Computed values

According to r2SCAN, ZnCu2Si2 (C2/m, No. 12) ((001)-plane biaxial strain: +1%) has a lattice constant a of 5.198 Å, a lattice constant b of 6.460 Å, a lattice constant c of 4.537 Å, a density of 5.605 g/cm³, a mean distance to the nearest neighbour of 2.405 Å and a shortest distance from Cu to its first shell of neighbours of 2.377 Å.